{"compound": "CsRbCu4V2S8", "space_group": "Pm", "method": "optB88-vdW", "remark": "doubtful: it includes the strain energy of another functional's geometry", "energy of mixing from RbCu2VS4 and CsCu2VS4 in the Ama2 structure [meV/atom]": 1.464}